- EuNiIO6 [P312]: DFT-r2SCAN EFG V_zz (Ni) 1.26 ×10²¹ V/m², η_Q(Ni) 0.05, Ni NQCC (absolute value) 4.94 MHz, maximum nickel nuclear quadrupole resonance (NQR) frequency 2.47 MHz, EFG V_zz (I) 1.58 ×10²¹ V/m², η_Q(I) 0.59
- Cs2SnI2Cl4 [I4/mmm]: r2SCAN+rVV10 EFG V_zz (Cs) 2.21 ×10²¹ V/m², η_Q(Cs) 0.00, Cs NQCC (absolute value) 0.183 MHz, maximum cesium nuclear quadrupole resonance (NQR) frequency 0.039 MHz, EFG V_zz (Sn) -3.23 ×10²¹ V/m², η_Q(Sn) 0.00